Computed values

We ran r2SCAN+rVV10 on Si_P in O7P2Zr in Pnnm, orthorhombic (1 in 8) and found that its substitution energy is 0.95 eV.
We ran DFT-LDA on Ni_Au (next to 7 In and 1 Sb) in gold indium antimonide Au3In4Sb2 in P3m1, trigonal (1 in 12) (remark: doubtful: it includes the strain energy of another functional's geometry) and found that its substitution energy is 0.12 eV.
We ran r2SCAN+rVV10 on Sn_In (site 2 of 2) in intermetallic Y12In3Al in P4/mmm, tetragonal (1 in 6) and found that its substitution energy is -0.53 eV.
We ran HSE06+D3(BJ) on Bi_Se (next to 3 Hf) in HfSe2Te2Zr in P-3m1, trigonal (1 in 16) (remark: doubtful: it includes the strain energy of another functional's geometry) and found that its substitution energy is 2.77 eV.
When Mn_W in cubic O3W (1 in 8) is calculated with r2SCAN+rVV10 (remark: doubtful: the cell isn't fully relaxed), the substitution energy is 5.78 eV.
We ran GGA-PBEsol on a vanadium dopant on a Zn site in cadmium mercury zinc telluride Cd2HgZnTe4 in Amm2, orthorhombic (1 in 4) and found that its substitution energy is 1.46 eV.
We ran GGA-PBEsol on Ba_K in CK2N2 in C2/m, monoclinic (1 in 14) and found that its substitution energy is 0.77 eV.
We ran SevenNet-l3i5 (machine-learned potential) on Ge substituting for Sn in Sr4SnO6 in R-3c (1 in 4) and found that its substitution energy is -0.17 eV.
When Zn substituting for Na (site 2 of 2) in KNa2BiBr6 in R3 (1 in 6) is calculated with vdW-DF-C09 (remark: doubtful: it includes the strain energy of another functional's geometry), the substitution energy is 3.59 eV.
When C substituting for N in In5N2As3 in Cm (1 in 6) is calculated with r2SCAN+SOC (remark: doubtful: it includes the strain energy of another functional's geometry), the substitution energy is 1.91 eV.
We ran GGA-PBEsol on Ag substituting for Zn in chalcopyrite ZnGeP2 in I-42d (1 in 10) and found that its substitution energy is 1.42 eV.
When Sr_Rb in rubidium potassium cobalt hydride Rb2KCoH6 in Fm-3m, cubic (1 in 8) is calculated with PET-OMAD-S (machine-learned potential), the substitution energy is -0.97 eV.
When Cl_S (next to 3 Sn) in S4Se4Sn3W in R3m, rhombohedral (1 in 8) is calculated with GGA-PBEsol, the substitution energy is -1.29 eV.
We ran HSE on Mg_Al (site 4 of 5) in Al5As6Ga3P2 in R3m, rhombohedral (1 in 15) (remark: doubtful: it includes the strain energy of another functional's geometry) and found that its substitution energy is 1.27 eV.
When La_Nb in AlCNb2 MAX phase (1 in 16) is calculated with r²SCAN, the substitution energy is 3.11 eV.
When As_Sn (site 4 of 6) in intermetallic AuCuInSn3 in P3m1, trigonal (1 in 18) is calculated with DFT-LDA (remark: doubtful: it includes the strain energy of another functional's geometry), the substitution energy is 0.21 eV.